Calculated properties

According to SevenNet-0 (machine-learned potential), GaNbPd (space group P6₃/mmc, hexagonal) has an elastic constant C44 of 32.09 GPa, a Poisson's ratio (Hill average) of 0.399, a longitudinal speed of sound in a polycrystal of 5.002 km/s, a transverse speed of sound in a polycrystal of 2.051 km/s and an elastic Debye temperature of 274.4 K.
According to DD-RSH-CAM, lead(IV) sulfide (space group Fd3̄m, cubic) has a calculated smallest direct gap of 1.442 eV.
At the HSE06 level, Mg₃O₅Sr₂ (space group Immm, orthorhombic) (+1.6% uniaxial strain along [001], other dimensions held) (remark: without LO-TO splitting) shows a highest zone-center phonon frequency of 580 cm⁻¹.
At the HSE06 level, Al₃AsGa₂P₄ (space group Imm2, orthorhombic) (at 4 GPa) shows a volume of 20.1 Å³ per atom.